Calculated properties

AgInGa4Te2S2Se4 in P2 | optB88-vdW | energy of mixing from AgInGa4S4Se4 and AgInGa4Te4Se4 in the P-42m structure: -1.002 meV/atom